We ran r²SCAN on NaSr3TaO6 (No. 167) and found that its band gap pressure coefficient is 8.4 meV/GPa, its theoretical hydrostatic deformation potential of the gap (dE_g/dlnV) is -0.86 eV, its theoretical dE_g^dir/d ln V is -0.86 eV and its bulk modulus under hydrostatic loading is 102 GPa.
When Ag2F3 (No. 15) is calculated with r²SCAN, the band gap pressure coefficient is -47.7 meV/GPa, the theoretical hydrostatic deformation potential of the gap (dE_g/dlnV) is 1.95 eV, the theoretical dE_g^dir/d ln V is 1.06 eV, the d(log moment)/d(log volume) is -0.24 and the bulk modulus under hydrostatic loading is 41.0 GPa.
We ran r2SCAN+rVV10 on C13H5Cl4N2S (No. 2) and found that its band gap pressure coefficient is -68.2 meV/GPa, its theoretical hydrostatic deformation potential of the gap (dE_g/dlnV) is 0.82 eV, its theoretical dE_g^dir/d ln V is 1.29 eV, its d(log moment)/d(log volume) is 0.26 and its bulk modulus under hydrostatic loading is 12.1 GPa.
When Ga(NH3)F3 (Aem2) is calculated with r2SCAN+rVV10, the band gap pressure coefficient is 54.5 meV/GPa, the theoretical hydrostatic deformation potential of the gap (dE_g/dlnV) is -2.92 eV, the theoretical dE_g^dir/d ln V is -2.56 eV and the bulk modulus under hydrostatic loading is 53.7 GPa.
We ran r²SCAN on Ba3In2O5Cl2 (No. 139) and found that its band gap pressure coefficient is 61.1 meV/GPa, its theoretical hydrostatic deformation potential of the gap (dE_g/dlnV) is -4.16 eV, its theoretical dE_g^dir/d ln V is -5.91 eV and its bulk modulus under hydrostatic loading is 68.2 GPa.
When BaMgCo2F8 (No. 2) is calculated with r2SCAN+U, the band gap pressure coefficient is 6.6 meV/GPa, the theoretical hydrostatic deformation potential of the gap (dE_g/dlnV) is -0.32 eV, the theoretical dE_g^dir/d ln V is -0.32 eV, the d(log moment)/d(log volume) is 0.02 and the bulk modulus under hydrostatic loading is 48.9 GPa.
When HfNbO4 (No. 65) is calculated with r²SCAN, the band gap pressure coefficient is -4.7 meV/GPa, the theoretical hydrostatic deformation potential of the gap (dE_g/dlnV) is 1.07 eV, the theoretical dE_g^dir/d ln V is -0.03 eV, the d(log moment)/d(log volume) is 0.37 and the bulk modulus under hydrostatic loading is 227 GPa.
When V2O5 (No. 62) is calculated with r2SCAN+rVV10, the band gap pressure coefficient is -24.3 meV/GPa, the theoretical hydrostatic deformation potential of the gap (dE_g/dlnV) is 1.04 eV, the theoretical dE_g^dir/d ln V is 1.17 eV and the bulk modulus under hydrostatic loading is 42.6 GPa. In experiments on V2O5 (Pmmn), the bulk modulus is 50 GPa.
When Cs2Cu2Sb2Se5 (No. 2) is calculated with r2SCAN+rVV10, the band gap pressure coefficient is -39.2 meV/GPa, the theoretical hydrostatic deformation potential of the gap (dE_g/dlnV) is 0.85 eV, the theoretical dE_g^dir/d ln V is 0.92 eV and the bulk modulus under hydrostatic loading is 21.6 GPa.
We ran r2SCAN+rVV10 on Sr2CaAs2 (P-3m1) and found that its band gap pressure coefficient is -69.0 meV/GPa, its theoretical hydrostatic deformation potential of the gap (dE_g/dlnV) is 2.77 eV, its theoretical dE_g^dir/d ln V is -1.57 eV and its bulk modulus under hydrostatic loading is 40.1 GPa.
We ran r²SCAN on TaO(AsO4) (No. 62) and found that its band gap pressure coefficient is 24.4 meV/GPa, its theoretical hydrostatic deformation potential of the gap (dE_g/dlnV) is -3.16 eV, its theoretical dE_g^dir/d ln V is -3.16 eV and its bulk modulus under hydrostatic loading is 130 GPa.
When C13H13NO2S (P21) is calculated with r2SCAN+rVV10, the band gap pressure coefficient is -58.9 meV/GPa, the theoretical hydrostatic deformation potential of the gap (dE_g/dlnV) is 0.71 eV, the theoretical dE_g^dir/d ln V is 0.71 eV and the bulk modulus under hydrostatic loading is 12.0 GPa.
We ran r²SCAN on Ba2AlNbO6 (No. 166) and found that its band gap pressure coefficient is 7.5 meV/GPa, its theoretical hydrostatic deformation potential of the gap (dE_g/dlnV) is -1.05 eV, its theoretical dE_g^dir/d ln V is -1.05 eV and its bulk modulus under hydrostatic loading is 140 GPa.
When Pd2GeO6 (No. 12) is calculated with r2SCAN+rVV10, the band gap pressure coefficient is -13.5 meV/GPa, the theoretical hydrostatic deformation potential of the gap (dE_g/dlnV) is 0.69 eV, the theoretical dE_g^dir/d ln V is 0.61 eV and the bulk modulus under hydrostatic loading is 50.9 GPa.
We ran r2SCAN+U on FeVF6 (No. 148) and found that its band gap pressure coefficient is 25.1 meV/GPa, its theoretical hydrostatic deformation potential of the gap (dE_g/dlnV) is -0.63 eV, its theoretical dE_g^dir/d ln V is -0.19 eV, its d(log moment)/d(log volume) is -0.02 and its bulk modulus under hydrostatic loading is 24.9 GPa.
When parageorgbokiite (Cu5O2(SeO3)2Cl2) is calculated with r²SCAN, the band gap pressure coefficient is 13.0 meV/GPa, the theoretical hydrostatic deformation potential of the gap (dE_g/dlnV) is -0.45 eV, the d(log moment)/d(log volume) is 0.02 and the bulk modulus under hydrostatic loading is 34.3 GPa.
When FeTiTe3 (No. 11) is calculated with r2SCAN+rVV10, the band gap pressure coefficient is -76.4 meV/GPa, the theoretical hydrostatic deformation potential of the gap (dE_g/dlnV) is 1.81 eV, the theoretical dE_g^dir/d ln V is 1.57 eV, the d(log moment)/d(log volume) is 0.39 and the bulk modulus under hydrostatic loading is 23.7 GPa.
We ran r²SCAN on Ba4B2ON4 (No. 64) and found that its band gap pressure coefficient is 14.3 meV/GPa, its theoretical hydrostatic deformation potential of the gap (dE_g/dlnV) is -0.84 eV, its theoretical dE_g^dir/d ln V is -1.42 eV and its bulk modulus under hydrostatic loading is 58.7 GPa.
We ran r2SCAN+rVV10 on C11H11N3O2S (No. 2) and found that its band gap pressure coefficient is -158 meV/GPa, its theoretical hydrostatic deformation potential of the gap (dE_g/dlnV) is 1.90 eV, its theoretical dE_g^dir/d ln V is 1.79 eV and its bulk modulus under hydrostatic loading is 12.0 GPa.
When Sr2TeS (No. 123) is calculated with r2SCAN+rVV10, the band gap pressure coefficient is -59.0 meV/GPa, the theoretical hydrostatic deformation potential of the gap (dE_g/dlnV) is 2.53 eV, the theoretical dE_g^dir/d ln V is 2.53 eV and the bulk modulus under hydrostatic loading is 42.9 GPa.
When Ba3Bi2 (No. 164) is calculated with r2SCAN+rVV10, the band gap pressure coefficient is -96.7 meV/GPa, the theoretical hydrostatic deformation potential of the gap (dE_g/dlnV) is 2.53 eV and the bulk modulus under hydrostatic loading is 26.2 GPa.
We ran r²SCAN on Cu2(CH4N2S)(CN)2 (No. 4) and found that its band gap pressure coefficient is -112 meV/GPa, its theoretical hydrostatic deformation potential of the gap (dE_g/dlnV) is 2.14 eV, its theoretical dE_g^dir/d ln V is 1.91 eV and its bulk modulus under hydrostatic loading is 19.0 GPa.
We ran r²SCAN on BiAlV2O8 (No. 164) and found that its band gap pressure coefficient is 10.6 meV/GPa, its theoretical hydrostatic deformation potential of the gap (dE_g/dlnV) is -1.25 eV, its theoretical dE_g^dir/d ln V is -3.28 eV and its bulk modulus under hydrostatic loading is 118 GPa.
When HfMoO4 (C2/m) is calculated with r2SCAN+U, the band gap pressure coefficient is -4.4 meV/GPa, the theoretical hydrostatic deformation potential of the gap (dE_g/dlnV) is 0.99 eV, the theoretical dE_g^dir/d ln V is 0.90 eV, the d(log moment)/d(log volume) is 0.28 and the bulk modulus under hydrostatic loading is 226 GPa.